Simulation summary

Calculations on an O monovacancy in ferroelectric orthorhombic hafnia (charge -1, spin 1/2, on the O site with 4 Hf at a mean 2.18 Å, about C1 symmetry, nucleus: O with 3 Hf at 2.02 to 2.17 Å, 5.5 Å from the atom with the most spin) with r²SCAN on HSE06 geometries (remark: the electron may be partly the host's own) yield a quadrupole coupling eQVzz/h of ¹⁷O of 1.58 MHz and a net spin on the atom (in its Voronoi cell) of 0.007 electrons.
Calculations on a substitutional Ge impurity at the Si site neighboring a substitutional B impurity at the Si site in low quartz (silica) (charge 0, spin 1/2, about C1 symmetry, nucleus: O with 1 Ge at 1.77 Å, with the most spin) with r²SCAN on HSE06 geometries yield a quadrupole coupling eQVzz/h of ¹⁷O of -14.4 MHz and a net spin on the atom (in its Voronoi cell) of 0.929 electrons.
Calculations on a vacancy of O in θ-Al2O3 in C2/m (charge -1, spin 1/2, on the O site with 3 Al at a mean 1.79 Å, about Cs symmetry, nucleus: O with 4 Al at 1.80 to 2.00 Å, 1.96 Å from the atom with the most spin) with r²SCAN on HSE06 geometries yield a quadrupole coupling eQVzz/h of ¹⁷O of -0.98 MHz and a net spin on the atom (in its Voronoi cell) of 0.001 electrons.
With r²SCAN on HSE06 geometries, we obtain for Si on Ga's site next to a vacancy of Ga in InGaZnO4 in P2/m (Ga and Zn ordered in rows, charge -1, spin 1/2, about C1 symmetry, nucleus: O with 3 In at 2.09 to 2.11 Å, 3.17 Å from the atom with the most spin) (remark: this charge is never the stable one) a quadrupole coupling eQVzz/h of ¹⁷O of 2.70 MHz and a net spin on the atom (in its Voronoi cell) of 0.046 electrons.